Calculated properties

## wurtzite AlN, Re_Al, charge +2, spin 1, about C3v symmetry, nucleus: N with 4 Al at 1.89 to 1.99 Å, 2.84 Å from the atom with the most spin
r²SCAN on HSE06 geometries results
¹⁴N quadrupole coupling constant e²qQ/h: 0.81 MHz
N↑ − N↓ in the atom's Voronoi cell: -0.004 electrons

## h-BN (space group P63/mmc, #194), Be_B-Be_B, at the measured lattice, charge -1, spin 1/2, about C2 symmetry, nucleus: N with 3 B at 1.43 to 1.47 Å, 2.44 Å from the atom with the most spin, mean of 2 alike
PBEsol on HSE06 geometries results
remark: the sign means little, as η is near 1
¹⁴N quadrupole coupling constant e²qQ/h: -0.49 MHz

## wurtzite GaN, Sc_Ga-B_Ga, charge +1, spin 1/2, about Cs symmetry, nucleus: N with 4 Ga at 1.93 to 1.96 Å, 2.98 Å from the atom with the most spin, mean of 2 alike
r²SCAN on HSE06 geometries results
¹⁴N quadrupole coupling constant e²qQ/h: 0.20 MHz
N↑ − N↓ in the atom's Voronoi cell: 0.053 electrons

## beta-N4Si3, Ti_Si-B_Si, charge 0, spin 1/2, about Cs symmetry, nucleus: N with 1 B at 1.57 Å and 2 Si at 1.73 Å, 2.55 Å from the atom with the most spin, mean of 2 alike
r²SCAN on HSE06 geometries results
¹⁴N quadrupole coupling constant e²qQ/h: -2.37 MHz
N↑ − N↓ in the atom's Voronoi cell: 0.042 electrons

## N2OSi2 (space group Cmc21, #36), Mn_Si, charge +1, spin 1, about C1 symmetry, nucleus: N with 1 Mn at 1.76 Å and 2 Si at 1.76 Å, 1.76 Å from the atom with the most spin, the higher in isotropic coupling's size of 2 such
r²SCAN on HSE06 geometries results
remark: the sign means little, as η is near 1
¹⁴N quadrupole coupling constant e²qQ/h: 1.50 MHz

## monoclinic HfO2 (space group P21/c, #14), N_i-Ta_Hf, charge +1, spin 1/2, about C1 symmetry, nucleus: N with 1 O at 1.34 Å, 1 Ta at 2.10 Å and 2 Hf at 2.20 to 2.44 Å, part of the defect and with the most spin
r²SCAN on HSE06 geometries results
remark: this charge is never the stable one
¹⁴N quadrupole coupling constant e²qQ/h: -4.76 MHz
N↑ − N↓ in the atom's Voronoi cell: 0.525 electrons